Computed values

When an unsupported (011) nanosheet comprising 8 cationic layers of orthorhombic Pca21-HfO2 (P ∥ c, 3 H2O(ads) per face and 1 H⁺ transferred (+ face → − face) per 37 Å² cell) is calculated with one-shot HSE06 on r2SCAN+rVV10 orbitals and geometries (remark: not checked against measurements; rough, as the bare film leaves this phase), the E_ads(H2O) per cell vs. the bare slab (negative = favourable) is -6.489 eV.

When an unsupported (011) nanosheet comprising 8 cationic layers of orthorhombic Pca21-Hf0.5Zr0.5O2 (polar axis c, Hf and Zr in alternate planes, at -1.5% biaxial strain, with 1 × (OH⁻ added on the positive face and H⁺ added on the negative face) per 36 Å² cell) is calculated with LDA on r2SCAN+rVV10 geometries (remark: not checked against measurements; rough, as the bare film leaves this phase), the E_ads per charge pair put on the faces of the bare film by taking up H2O (negative if favourable) is -1.179 eV.

When a free-standing (011) film of 8 cation layers cut from polar orthorhombic (Pca21) ZrO2 (polar axis c, with 1 × (F⁻ added on the positive face and H⁺ added on the negative face) per 38 Å² cell) is calculated with LDA on r2SCAN+rVV10 geometries (remark: not checked against measurements; rough, as the bare film leaves this phase), the E_ads per charge pair put on the faces of the bare film by taking up HF (negative if favourable) is -1.621 eV.

We ran r2SCAN+rVV10 on a freestanding (001) film of orthorhombic TiO2 (brookite, space group Pbca) with a thickness of 6 cation layers (Miller indices referred to a 9.2 × 5.4 × 5.1 Å cell, 1 NH3 adsorbed per 50 Å² surface cell on each side) and found that its [E(slab + n NH3) − E(bare slab) − n E(NH3)]/n is -1.287 eV.

We ran LDA on r2SCAN+rVV10 geometries on a (0001) slab in vacuum with 4 cation layers cleaved from bulk wurtzite GaN (space group P6_3mc) (2×2 cell, with 1 × (N³⁻ added on the positive face and N³⁻ taken off on the negative face) per 35 Å² cell) (remark: not checked against measurements; unsure, as the film's gap is nearly or fully closed in r2SCAN+rVV10; rough, as the bare film leaves this phase) and found that its ΔE per added surface charge pair vs. the bare slab (ΔE < 0 is favorable) is 2.022 eV.